When TaRuCoAl [Pmmm] is calculated with PBEsol+SOC, the density of states within about 0.2 eV of the Fermi level is 0.644 states/eV per atom, the largest spin moment on one atom is 0.556 μB and the largest orbital moment on one atom, in size is 0.029 μB.

When PuGe [Pnma] is calculated with HSE06, the density of states within about 0.2 eV of the Fermi level is 0.292 states/eV per atom, the spin polarisation near the Fermi level is 9.77 % and the largest spin moment on one atom is 5.018 μB.